DFT results

## NaCl-type cesium bromide(001), 7.2 Å thin film
DFT-LDA results
electron affinity: 0.93 eV